First-principles data

CdTe in F-43m, in biaxial tension in (111), equal strains in the plane, free along its normal by r²SCAN (remark: past the first instability in r2SCAN) -> min. phonon freq. (16% biaxial strain, small-supercell q-points, excl. Γ acoustic modes, imaginary if < 0) -0.89 THz
bimolecular gas-phase exchange ZrF4 + SiH2Cl2 → ZrHF3 + SiHCl2F by r2SCAN-D4//ωB97X-D3(BJ) (remark: not checked against measurements) -> enthalpy change from reactants to products at 298 K 80.1 kJ/mol
amorphous ternary oxide containing indium and zinc in a mole ratio of 1 to 5, O atom (bonded to 4 Zn; 3.65 Å from the defect) at interstitial H (charge +1; as a hydroxyl; nearest metals Zn at 2.3 Å, Zn at 2.4 Å, Zn at 2.6 Å, Zn at 2.7 Å and Zn at 2.8 Å) by LAK on r2SCAN geometries (remark: such values missed their lab check; a learned potential made the glass; includes a lasting rearrangement of the glass; the sign means little, as η is near 1) -> ¹⁷O quadrupolar coupling constant C_Q 0.85 MHz
hydroxylated anatase TiO2(001), with 4.7 terminal OH per nm², F atom (bonded to Ti of the surface; one of 2 alike) of reacted XeF2 (split into Xe (with no bond to the surface) and 2 × F (on Ti)), coverage 0.78 per nm² by r2SCAN ΔSCF on r2SCAN+rVV10 geometries (remark: its lab check passed, but had no case like this; the real surface's full reconstruction is left out; other products may be lower) -> F 1s binding energy (referenced to the vacuum level of the adsorbate-free surface, calibrated to one measured line) 689.41 eV
low-density a-InGaZnO4 model with ρ = 5.24 g·cm⁻³, O atom (bonded to 2 In and 1 Ga; 3.35 Å from the defect) at an O vacancy holding two H (charge 0; as two H on metals; the missing O was bonded to 1 In, 1 Ga and 1 Zn; nearest metals Ga at 1.7 Å, Zn at 2.0 Å, In at 2.6 Å, Zn at 3.0 Å and In at 3.6 Å) by r²SCAN (remark: such values missed their lab check; a learned potential made the glass; includes a lasting rearrangement of the glass) -> ¹⁷O quadrupolar coupling constant C_Q 4.50 MHz, EFG tensor asymmetry 0.59
As_2O≡Ga• defect near the interface of Al2O3 on cation-ended In0.5Ga0.5As(001), 0.5 Å into the In0.5Ga0.5As from interface 1, the upper cation-terminated (001) face of In0.5Ga0.5As against Al2O3, total charge 0, reaction: Ga• + HF → Ga-F + H by r²SCAN (remark: one path at one site in one model; the released atom ends up bonded, not free; an end point may not be fully relaxed; more than one step, with one saddle converged; the path dips below its start; the reactants have a lower arrangement; only H's modes are counted; not checked against measurements) -> ΔZPE of the forward barrier for H -0.210 eV, zero-point energy of the transition state minus that of the reactant state, with deuterium -0.149 eV, ZPE correction to the reverse activation energy (H) -0.116 eV, ZPE correction to the reverse activation energy (D) -0.082 eV, ZPE(final state) − ZPE(initial state), H isotope -0.094 eV, ZPE correction to the reaction energy (D) -0.067 eV
HCl-induced splitting of Al(OH)2(H2O)-PH2 (AlP model cluster) at its Al–P bond under aqueous conditions, explicit solvation by 3 extra waters, 1 molar etchant in preassociated form, bond from metal to entering group formed first by ωB97M-V/C-PCM//B3LYP-D4 (remark: this method missed its lab check; includes the metal's uptake of water; the metal may hold too few waters) -> Gibbs free energy of the reactant complex relative to the separated reactants at 25 °C -34.7 kJ/mol, ΔG of TS1 for Al-Cl bond formation at 25 °C with respect to the separate reactants -16.8 kJ/mol, ΔG for forming the first intermediate, with the bond unbroken and a new non-water ligand on the metal, from the separate reactants at 25 °C -42.9 kJ/mol, ΔG of TS2 vs. separated reactants (H transfer, 25 °C) 1.1 kJ/mol, second-intermediate free energy referenced to the free reactants (bond not yet broken, entering group other than water bonded to the metal, 25 °C) -84.3 kJ/mol, product-complex free energy at 25 °C, referenced to the free reactants -115.6 kJ/mol
polar orthorhombic ZrO2 (space group 29) with cation-site Sc at 12.5% and compensating O vacancies on 3.12% of the O sublattice, Zr28Sc4O62 SQS supercell, one configuration, matched to the polar phase's (001) plane at +2% biaxial strain, own lowest-energy orientation by DFT-LDA (remark: not checked against measurements; the polar phase is strongly distorted) -> ΔE vs. polar Pca21 film -12.9 meV per formula unit
bixbyite In2O3 in Ia-3, Ge on In's site next to Zn on In's site, charge +1, spin 1/2, on the In site with 6 O at a mean 2.18 Å and the In site with 6 O at a mean 2.19 Å, about C1 symmetry, nucleus: In with 6 O at 2.11 to 2.27 Å, 2.27 Å from the atom with the most spin by DD-PBE0 on HSE06 geometries (remark: a lower, rearranged state exists) -> NQCC of ¹¹⁵In 168 MHz, site spin magnetisation (Voronoi-cell integration) -0.005 electrons
bare, unpassivated (10-10) GaN, reacted SF6 (split into F3S (on N), F (on N) and 2 × F (on Ga)), 1.01 nm⁻² coverage by r2SCAN on r2SCAN+rVV10 geometries (remark: other products may be lower) -> vacuum level (VL) shift due to the adsorbate, referenced to the adsorbate-free surface 1.50 eV
the reaction Ru(C6H6)(chd)* → Ru(cyclo[CH2CHCHCHCHCH])(C6H6)* + H* on Ru(10-15), chd: 1,3-cyclohexadiene by harmonic transition-state theory on rev-vdW-DF2 (remark: this method missed its lab check on barriers; an adsorbate's ring lies on the surface, and has nearly left its metal; DFT didn't follow the whole path) -> log10(k_f/s⁻¹) at 200 °C 8.7, log10(k_f/s⁻¹) at 300 °C 9.4, log10(k_f/s⁻¹) at 400 °C 9.9, log₁₀(k_−1/s⁻¹), reverse step, per site with θ = 1 for each reacting adsorbate, T = 300 °C -9.1
GeTe in No. 160, polar rhombohedral structure, uniaxial tension along [10-1-1], other stresses relaxed by RPBE (remark: not checked against measurements; the functionals may not fail in the same way) -> engineering tensile strain at peak stress 7.5 %
clean (0001) surface of the β polymorph of Si3N4, band of the antisymmetric C-H stretch of CH3 bonded to Si (the higher in wavenumber of 2 such; 2 modes per cell) at the reacting site after the step SiMe3(NMe2) → SiMe3* + NMe2*, supercell cross-section 1.5 nm² by GGA-PBEsol (remark: such values missed their lab check in r2SCAN+rVV10; the product may have lower forms) -> intensity-weighted mean harmonic frequency 3103 cm-1
RuTi in No. 221, solute Li atoms, Δμ_i ≤ 0 and vacancy E_f ≥ 0 as the only bounds on the rich limits, no limits from other compounds by PBEsol on r2SCAN geometries (remark: the same calculation in r2SCAN missed its lab check; this route is in doubt) -> activation energy for Ru-vacancy-mediated diffusion at equilibrium under Ru-rich conditions, referenced to the most stable site 8.66 eV, equilibrium activation energy for diffusion by the Ru vacancy mechanism, relative to its most stable site (Ti-rich limit) 5.28 eV
fluorine-passivated Ge(100)-2×1 surface with one fluorine atom on each dimer atom, etch step (*Ge)2(*GeF)GeF + HF(g) → (*Ge)2GeF2 + *GeHF (HF breaking the Ge-Ge dimer bond), supercell cross-section 1.28 nm² by RPBE//r2SCAN+rVV10 (remark: r2SCAN+rVV10 missed its lab check on barriers) -> forward barrier from the adsorbed state 1.21 eV
β-Ga2O3 (010) surface without adsorbates, C atom (in C2H6Ga; bonded to 3 H and Ga; C-Ga 1.94 Å) of reacted GaMe3 (split into C2H6Ga (on O) and CH3 (on Ga)), 0.73 nm⁻² coverage by HSE06 ΔSCF on r2SCAN+rVV10 geometries (remark: not checked against measurements; the surface is metastable, as it has a lower form; other products may be lower) -> C 1s core-level shift relative to C bonded to 3 H and Ga in gas-phase GaMe3 -0.26 eV
Si-I, Ge_Si–Pt_Si complex, net magnetization 1 μB (q = +1), 0 μB (q = 0) by HSE (remark: the spin is unsure; the pair isn't bound at some charges; other motions may carry the capture; the carrier changes its orbital on the way; such barriers missed their lab check, and real ones can be far lower) -> electron capture barrier from Marcus theory (initial charge state +1) 0.54 eV
the reaction AlH3(N(CH3)3)* → AlH3* + N(CH3)3* on Al-terminated Ni2Al3(10-11) by r2SCAN+rVV10//rev-vdW-DF2 (remark: the same calculation in rev-vdW-DF2 missed its lab check; the barrier may be too low, as DFT didn't follow the whole path) -> activation barrier relative to the adsorbed reactant 1.18 eV, apparent activation energy relative to the gas-phase reactant -1.23 eV
Si-terminated ZrSi2(021) surface with one Si atom at 0.4 Å depth replaced by Mg, axes labelled so that c < a < b by rev-vdW-DF2 (remark: this method missed its lab check on pure metals) -> formation energy of substitutional Mg on the Si site (referenced to the elemental solids) 0.41 eV, segregation energy ΔE_seg referenced to a like site 5.3 Å beneath the surface (negative values favour this site) -0.81 eV
a free-standing (010) film of 6 cation layers cut from polar orthorhombic (Pca21) ZrO2, polar axis c, with 1 HCl taken up on each face per 27 Å² cell by r2SCAN on r2SCAN+rVV10 geometries (remark: not checked against measurements; the bare film is only metastable) -> adsorption energy per HCl relative to the bare film (negative if favorable) -1.995 eV
corundum (Al2O3), Pt_Al defect, relaxed off-site Pt configuration, -3 charge state by HSE -> d(Pt–O) for the nearest O atom among the neighbours of Pt and of its original site 1.95 Å, longitudinal spring constant between platinum and its nearest oxygen atom among the neighbors of its relaxed and initial positions 22.4 eV/Å², interatomic distance from Pt to its 2nd nearest O among the neighbours of Pt and of its original site 1.98 Å, Pt–O stretching force constant for the 2nd nearest O atom among the neighbors of Pt and of its initial site 19.7 eV/Å², interatomic distance from Pt to its 3rd nearest O among the neighbours of Pt and of its original site 2.33 Å, Pt–O bond-stretching force constant (3rd closest O atom among the neighbours of Pt and of its original site) 4.4 eV/Å²
amorphous phase of In-Ga-Zn-O with 10:1:1 cation stoichiometry, O atom (bonded to 3 In and 1 Ga; 3.20 Å from the defect) at an O vacancy holding one H (charge +1; as H on metal; the missing O was bonded to 2 In and 1 Ga; nearest metals In at 1.8 Å, In at 2.2 Å, Ga at 2.8 Å, In at 3.2 Å and In at 3.6 Å) by LAK on r2SCAN geometries (remark: such values missed their lab check; a learned potential made the glass; the sign means little, as η is near 1) -> ¹⁷O quadrupolar coupling constant C_Q 4.22 MHz
Pb adatom on Cu(110) by transition-state theory on RPBE with r2SCAN+rVV10's prefactor (remark: the same calculation in r2SCAN+rVV10 missed its lab check on barriers) -> hopping rate per path in the easiest direction at 25 °C 1.2e+09 s⁻¹, hopping rate per path in the easiest direction at 100 °C 4.7e+09 s⁻¹, hopping rate per path in the easiest direction at 250 °C 2.2e+10 s⁻¹, hopping rate per path in the easiest direction at 400 °C 5.3e+10 s⁻¹
β-SiC, Ge–vacancy pair moving on the Si sublattice, path: the lowest for long-range travel, charge -1 by r²SCAN (remark: a change of spin could lower the barrier; a rival form or path lies close; not checked against measurements) -> lowest eigenvalue of the saddle-point elastic dipole tensor relative to the orientation-averaged ground state (positive for lattice expansion) -10.4 eV, intermediate principal value of the saddle-point elastic dipole tensor relative to the orientation-averaged ground state (positive = expansive) 1.3 eV, ΔP_max, largest principal elastic dipole of the transition state after subtracting the orientation-averaged ground-state dipole (positive for dilatation of the crystal) 8.6 eV